{"formula": "Cs3F9Hg2", "sg": "No. 164", "xc": "r2SCAN", "formation energy from the elements [eV per atom]": -2.06}